First-principles data

## YNi₄In (F4̄3m)
r²SCAN results
per-atom electron population of the occupied Y(4d) states: 2.5
centroid of the occupied Y 4d PDOS (E_F = 0): -2.90 eV
per-atom electron population of the occupied Ni(3d) states: 8.9
centroid of the occupied Ni 3d PDOS (E_F = 0): -1.83 eV
per-atom electron population of the occupied In(5s) states: 1.2
centroid of the occupied In 5s PDOS (E_F = 0): -6.58 eV

## Mo4MnSiB2 (I4/mcm)
r²SCAN results
per-atom electron population of the occupied Mo(4d) states: 5.3
centroid of the occupied Mo 4d PDOS (E_F = 0): -3.16 eV
per-atom electron population of the occupied Mn(3d) states: 5.7
centroid of the occupied Mn 3d PDOS (E_F = 0): -2.76 eV
per-atom electron population of the occupied Si(3p) states: 2.8
centroid of the occupied Si 3p PDOS (E_F = 0): -4.26 eV